D023 ZrAl3 in I4/mmm, Hf substituting for Zr, 10% Hf by DFT (r2SCAN) → unit-cell edge length a 3.997 Å, c-axis length 17.18 Å, avg. dopant–NN distance (12 neighbors) 2.891 Å, relative change in volume per atom -0.223 %